Calculated properties

[r²SCAN] trigonal GaBP₂ (P3m1), (0001) in-plane biaxial strain of +2%: computed energy gap = 0.73 eV
[PBE] TiAl3-type Ga₃Nb, (001) in-plane biaxial strain of -0.75%: computed energy gap = 0.00 eV
[LDA] cubic InB₃P₄ (P4̄3m): computed energy gap = 0.00 eV
[PW91] K2Te (Fm-3m): computed energy gap = 2.19 eV